DFT results

Compound  Case  Functional  Remark  Result
4H-carborundum  H_i–O_C pair, 4H polytype, charge 0, spin 1/2, on the quasi-cubic site of C, about C1 symmetry, nucleus: C with 4 Si at 1.88 to 1.89 Å, 4.66 Å from the atom with the most spin  DFT-HSE06  this charge is never the stable one  net unpaired spin inside the atomic Voronoi polyhedron 0.015 electrons; s contribution to the site's PAW-sphere spin magnetisation 0.002 electrons; PAW-sphere p spin population of the atom 0.006 electrons
gaseous HfBr4  10 Pa in 100 Pa of N2  PBE0-D3(BJ)  not checked against measurements  log10 of the thermodynamic equilibrium fraction of formula units found as monomers at T = 100 °C 0.0; log10 of the thermodynamic equilibrium fraction of formula units found as monomers at T = 200 °C 0.0; log10 of the thermodynamic equilibrium fraction of formula units found as monomers at T = 300 °C 0.0; log10 of the thermodynamic equilibrium fraction of formula units found as monomers at T = 400 °C 0.0
interstitial Cl in amorphous InGaZnO4 (cooling rate of 3 × 10¹² K/s)  at a site where it rests at charge -1 as a chloride ion, with Cl bonded to Zn at 2.29 Å, Zn at 2.46 Å, Fermi level at the conduction band minimum, against ½Cl2  DFT-HSE06  a learned potential made the glass; not checked against measurements; one site in one model  formation energy of the defect in the -1 charge state -0.95 eV
Ce-substituted Pca2₁ HfO2, 6.25% of cation sites  (001) film at -3% biaxial strain, one quasi-random Hf30Ce2O64 cell  DFT (LDA)  not checked against measurements  average clamped static dielectric constant 20.7; εzz^S (static, z along the film normal) 22.0; orientationally averaged ε∞ 5.36; static dielectric constant along the long a axis at fixed strain 18.3; b-axis static k value at fixed strain 21.9; εc at fixed strain (static, polar axis) 22.0
non-crystalline SiO2 with 4.1 surface OH groups per square nanometer  dicarbonyl(methylcyclopentadienyl)(nitrosyl)molybdenum adsorbed, 1.45 nm² cell  transition-state theory on r2SCAN+rVV10  not checked against measurements; one patch of a glass that a learned potential made; the slab has a lower form  kB T² d ln k_des/dT for molecular desorption at 250 °C 1.07 eV; log10 of the prefactor of molecular desorption in s⁻¹ at 250 °C 19.3; base-10 logarithm of the rate constant for desorption of the intact molecule in s⁻¹ at 150 °C 6.5; base-10 logarithm of the rate constant for desorption of the intact molecule in s⁻¹ at 250 °C 9.0; base-10 logarithm of the rate constant for desorption of the intact molecule in s⁻¹ at 350 °C 10.6; base-10 logarithm of the rate constant for desorption of the intact molecule in s⁻¹ at 450 °C 11.8
t-ZrO2:Mn (P42/nmc) with 3.12% Mn on the cation sublattice and 1.56% charge-compensating V_O on the O sublattice  stress-free, one quasi-random Zr31MnO63 cell  HSE06 on r2SCAN+rVV10 geometries  not checked against measurements  calculated bandgap energy (counting any defect levels) 4.20 eV
non-crystalline HfO2 with 6.7 surface OH groups per square nanometer  reaction O-H* + HfCl4 → O-HfCl3* + HCl at a full inhibitor layer of hexanethiol (bound by HexSH + OH* → C6H13S* + H2O; 4.2 per nm²), 1.19 nm² cell, gas at 10 Pa  transition-state theory on r2SCAN+rVV10  not checked against measurements; from a constrained structure, not a true saddle; one patch of a glass that a learned potential made; the true top may be higher; with estimated vibrations  log₁₀ of the Arrhenius prefactor for the surface reaction starting from the adsorbed state, in s⁻¹, at 250 °C 13.1; lg(k/s⁻¹) for the reaction starting from the adsorbed state, 250 °C 2.4
F on Te's site in free-standing monolayer 2H-MoTe2  -  r2SCAN+rVV10 + spin-orbit coupling  such values missed their lab check  trap level Et − Ev (+/0) 0.43 eV; donor ionization energy (+/0) 0.61 eV; (+1/0) charge transition level relative to the vacuum level -4.52 eV; acceptor ionization energy (0/-) 1.19 eV; trap depth Ec − Et (0/-) -0.15 eV; (0/-1) charge transition level relative to the vacuum level -3.75 eV